First-principles data

When InGaPBi in P2221 is calculated with PET-OMAD-S (machine-learned potential), the enthalpy of formation is -0.03 eV per atom.

When MoRuIrO6 in P3m1 is calculated with mBEEF, the enthalpy of formation is -1.08 eV per atom.

When Sc3C2 in P-3m1 is calculated with OFR2, the enthalpy of formation is -0.62 eV per atom.

When V2In2N in R-3m is calculated with r2SCAN+D3(BJ)-ATM, the enthalpy of formation is -0.54 eV per atom.

When Ga5NP4 in Imm2 is calculated with DFT (PBEsol), the enthalpy of formation is -0.34 eV per atom.

We ran r2SCAN meta-GGA on Zr2MoSi6 in C222 and found that its enthalpy of formation is -0.46 eV per atom.

We ran PET-OMat-S (machine-learned potential) on VIrGe in F-43m and found that its enthalpy of formation is -0.44 eV per atom.

When La2Rh3Ni in R-3m is calculated with DFT (PBEsol), the enthalpy of formation is -0.62 eV per atom.